formula  space group  system  theory  result
trigonal SrHfN2O8  P-3  -  HSE06+BSE  binding energy of the lowest direct exciton 1.369 eV; energy of the lowest bright exciton 4.776 eV; onset of strong absorption (10 per μm) 4.709 eV; reflectance at 589 nm 9.824 %; refractive index at 589 nm 1.913
HfGeO4  I41/a  +6.75% shear strain between [110] and [001]  HSE06+BSE  binding energy of the lowest direct exciton 0.462 eV; energy of the lowest bright exciton 5.871 eV; refractive index at 589 nm with excitons 2.108
monoclinic benzene (C6H6)  P21/c  -  HSE06+BSE  binding energy of the lowest direct exciton 2.188 eV; energy of the lowest bright exciton 4.670 eV; refractive index at 589 nm with excitons 1.839
hexagonal HfS2  P-6m2  -  G0W0+BSE  binding energy of the lowest direct exciton 0.356 eV
C14H24Si2  C2/m  at 1 GPa  HSE06+BSE  binding energy of the lowest direct exciton 2.253 eV; refractive index at 589 nm with excitons 1.792
tetragonal Li3SbO4  I4/mmm  -  G0W0+BSE  binding energy of the lowest direct exciton 0.670 eV; energy of the lowest bright exciton 3.905 eV; refractive index at 589 nm with excitons 1.950
triclinic C6H16O14  P-1  -  HSE06+BSE  binding energy of the lowest direct exciton 1.146 eV; energy of the lowest bright exciton 6.311 eV; refractive index at 589 nm with excitons 1.636
tetragonal CaTa2O6  P4/mmm  with the lattice vectors of SrTa2O6  HSE06+BSE  binding energy of the lowest direct exciton 0.437 eV; energy of the lowest bright exciton 3.743 eV; refractive index at 589 nm with excitons 2.285